First-principles data

| formula | symmetry | method | remark | polycrystalline P-wave velocity [km s⁻¹] | S-wave velocity of the polycrystalline material [km s⁻¹] | θ_D from the mean sound velocity [K] |
|---|---|---|---|---|---|---|
| InMgSrBa | No. 216 | MACE-MPA-0 (machine-learned potential) | - | 3.416 | 2.062 | 203.8 |
| VKCl6 | No. 216 | PET-OMat-S (machine-learned potential) | - | 2.391 | 1.289 | 136.6 |
| W2Mo4AlGa | Pmmm | DFT-HSE06 | - | 6.184 | 3.469 | 465.9 |
| AlNaFr2Cl6 | No. 225 | PET-MAD-S 1.6 (machine-learned potential) | - | 3.244 | 1.847 | 201.5 |
| In3Cd2ZnP3Se3 | No. 8 | DFT-PBEsol | - | 4.272 | 2.203 | 248.7 |
| Sn2Sc6N | No. 225 | MACE-MPA-0 (machine-learned potential) | - | 5.374 | 2.889 | 350.9 |
| HfZr3Si8 | Cm | DFT-PBEsol | - | 6.869 | 4.208 | 546.6 |
| PdNi2PtLa4 | No. 25 | DFT-PBEsol | - | 3.386 | 1.488 | 175.4 |
| Au3PdCu2Ca6 | No. 65 | DFT-PBEsol | - | 3.550 | 1.883 | 223.7 |
| In3AlSbP2As | Ima2 | PET-OMAD-S+D3(BJ) (machine-learned potential) | - | 4.388 | 2.261 | 254.4 |
| NiSbO2 | C2221 | DFT-PBEsol | - | 4.456 | 2.297 | 323.2 |
| Sc3RuGa2Al2Zn | Amm2 | DFT-PBEsol | - | 5.701 | 3.135 | 403.4 |
| InAgLaSr | No. 216 | SevenNet-l3i5 (machine-learned potential) | - | 3.160 | 1.582 | 168.1 |
| ordered Hf0.5Ti0.5NbO4 | No. 35 | DFT-PBEsol | - | 7.229 | 3.689 | 543.5 |
| Sr3CaAu2P2 | Cm | DFT-PBEsol | doubtful: it relaxed to a cell whose proportions differ from the given one's by over 8% | 3.259 | 1.740 | 187.8 |
| Ti2Co7 | Fmmm | DFT-PBEsol | - | 6.143 | 2.978 | 442.2 |
| zinc-blende MgS | - | rVV10 | - | 6.426 | 3.137 | 369.0 |
| ordered In0.25Al0.25Ga0.5P0.75Sb0.25 | No. 6 | MACE-MPA-0+D3(BJ) (machine-learned potential) | - | 5.183 | 2.702 | 314.1 |
| CoRh | No. 123 | BEEF-vdW | - | 5.435 | 2.948 | 416.4 |
| RuRb2I6 | No. 225 | MACE-MPA-0 (machine-learned potential) | - | 1.688 | 0.917 | 87.60 |
| SnZnCa | No. 216 | PET-MAD-S 1.6 (machine-learned potential) | - | 4.068 | 2.369 | 268.9 |
| Pt3Co7 | No. 12 | DFT-r2SCAN | - | 5.036 | 2.671 | 383.6 |
| Cr5Al | Cmmm | DFT-PBEsol | doubtful | 7.041 | 4.162 | 601.4 |
| ordered ZnSi0.25Ge0.75O3 | No. 146 | DFT-PBEsol | - | 7.676 | 4.252 | 671.4 |